First-principles data

At the LDA on r²SCAN+rVV10 geometries level, a shorted capacitor of tetragonal (P4mm) PbZr0.5Ti0.5O3 (001) between Ag(001) electrodes (17 cation planes thick, ending in (Zr,Ti)O2, ordered alloy, fcc Ag strained to fit the film, abrupt single-domain model) (remark: the same calculation in HSE06 missed its lab check; sensitive to the k-mesh; a band edge is near the Fermi level in r2SCAN+rVV10, so carriers may spill into the film) shows an electron injection barrier at the electrode from which the polarization points away of 1.58 eV, an electron SBH at the interface on the head side of the polarization vector of 0.07 eV, an EF − EV at the interface that the polarisation points away from of 0.78 eV and a Φp (P pointing toward the interface) of 2.28 eV.
At the r²SCAN+rVV10//rev-vdW-DF2 level, CH3CH(ads) → CH3C(ads) + H(ads) on Si-terminated IrSi(011) (axes b < a < c) (remark: not checked against measurements) shows a reaction energy at infinite separation of the adsorbed species of 0.62 eV.
According to DFT-LDA, a rutile cell of 8 TiO2 formula units with 1 Ti replaced with Ga and 1 Li inserted interstitially (lowest-energy configuration found, zero stress, space group P-1, axes of the ideal rutile cell with a ≤ b) (remark: the same calculation in r2SCAN+rVV10 missed its lab check; undoped rutile TiO2 comes out much too soft) has a frequency of the soft mode polarized along a of 61 1/cm, a soft phonon frequency for polarization along b of 61 1/cm, a soft TO mode frequency for E ∥ c of 127 1/cm, a ratio of the soft-mode dielectric strength to the ionic permittivity along a of 0.30, a relative weight of the soft mode in the phonon part of the permittivity (E ∥ b) of 0.11 and a soft-mode fraction of the ionic dielectric tensor component ε_ion,cc of 0.21.
At the a collision-limit estimate on ωB97M-V//PBE0-D3(BJ) level, the gas-phase reaction SiH2(NHMe2) → SiH2 + HNMe2 (remark: not checked against measurements) shows a log10 k∞ (s⁻¹), upper bound, 200 °C of 2.7, a log10 k∞ (s⁻¹), upper bound, 300 °C of 5.3 and a log10 k∞ (s⁻¹), upper bound, 400 °C of 7.2.
At the transition-state theory on r²SCAN+rVV10 level, the reaction HfCpCl3 → Hf(C5H5)Cl2* + Cl* (HfCpCl3 = trichloro(cyclopentadienyl)hafnium) at a full inhibitor layer of butanethiol (bound by BuSH → C4H9S* + ½ H2; 5.7 per nm²), less one molecule per cell, on clean Ru(0001) (1.57 nm² supercell, gas pressure 10 Pa) (remark: not checked against measurements; from a constrained structure, not a true saddle; the inhibitors move aside, over an unknown barrier; the product can fall back, so it assumes a further step that takes 1 s; the top may be a constrained point on the way into the layer; with estimated vibrations) shows a log10(net TOF / s⁻¹) at 150 °C, without competing reactions of -13.4, a log10(net TOF / s⁻¹) at 250 °C, without competing reactions of -13.6 and a log10(net TOF / s⁻¹) at 350 °C, without competing reactions of -13.8.
At the HSE06 on r²SCAN+rVV10 geometries level, substitutional Si on the Al site at the 180° domain wall lying in the (11-20) plane of wurtzite AlN (armchair inversion domain boundary, defect charge state +1, one defect per 107 Å² of wall area, wall kept planar as it moves) (remark: not checked against measurements; uncorrected for its images' field, which can attract the wall) shows an Eb (wall step through the defect, easier direction) of 2.624 eV, a domain-wall step barrier through the defect, harder direction of 2.624 eV, a highest overall energy barrier for domain-wall motion past the defect in the easier direction of 2.628 eV and an overall energy barrier for the domain wall to pass the defect, harder direction of 2.628 eV.
At the r²SCAN + Landauer transport level, the (-1 7 -6)/(-2 3 -1) asymmetric tilt grain boundary with a 33.3° misorientation about [111] in fcc Cu (remark: this method missed its lab check) shows a RA product of 0.255 fΩ m², a mean electron reflection probability for incidence from the (-1 7 -6) grain of 23.5 %, a mean electron reflection probability for incidence from the (-2 3 -1) grain of 22.2 % and a Landauer conductance divided by cross-sectional area of 0.8942 ×10¹⁵ S/m².
According to r2SCAN meta-GGA, interstitial O in amorphous InGaZnO4 (cooled at 3 K/ps) (charge -1, with O bonded to Ga at 1.94 Å, Ga at 2.04 Å, In at 2.29 Å) (remark: a learned potential made the glass) has an atoms-in-molecules (AIM) charge on that oxygen atom of -1.00 e.
According to DD-PBE0, oxygen interstitial (O_i) in amorphous In-Ga oxide with In:Ga = 1:2 (site relaxing to an O–O peroxide dimer in the 0 charge state, with neighbors Ga at 1.95 Å and In at 2.18 Å on one end, two In at 2.14 and 2.15 Å on the other) (remark: a learned potential made the glass; not checked against measurements, and a related check on crystals missed; a single hole may be bound too weakly; one site in one model; includes a lasting rearrangement of the glass) has a (0/-) CTL below the CBM of 0.72 eV, a (-/2-) CTL below the CBM of 2.07 eV, an acceptor ionization energy (0/-) of 3.36 eV and a (-/2-) CTL above the VBM of 2.01 eV.
At the PBEsol ΔSCF on r²SCAN+rVV10 geometries level, an O atom (bonded to C and Hf; one of 4 alike) of intact adsorbed Hf(OEt)4 on α-cristobalite SiO2(101) with 4.9 single silanols per nm² (coverage 0.61 per nm²) (remark: its lab check passed, but had no case like this; at best metastable, as a reacted form is lower) shows an EB(O 1s) (adsorbate-free surface E_vac = 0, calibrated to one experimental line) of 536.68 eV and a ΔBE(O 1s) vs. the substrate peak of -1.26 eV.
According to ωB97M-V/SMD//B3LYP-D4 with no outer waters, the reaction [TaO(OH)4(H2O)]⁻ + H2O2 ⇌ [Ta(O2)(OH)4(H2O)]⁻ + H2O in aqueous solution (ligand, in any protonation state: peroxide) (remark: not checked against measurements, and ωB97M-V/SMD's mean absolute error on binding constants is 8.1 log units) has a log10(Keq) at T = 25 °C of 5.7 and a standard free energy of reaction (ΔG°_r, 25 °C) of -32.7 kJ/mol.
According to HSE06 hybrid DFT, interstitial Rh in diamond cubic Si (Fd-3m) (charge 0, spin 1/2, about C2v symmetry, nucleus: Si with 4 Si at 2.34 to 2.36 Å, 4.84 Å from the atom with the most spin, mean of 2 alike) (remark: sensitive to the k-mesh; the isotropic part lacks core polarization) has an isotropic part of the ²⁹Si hyperfine tensor of 4.46 MHz and an axial component b of the ²⁹Si hyperfine tensor (A∥ = a + 2b) of 0.20 MHz.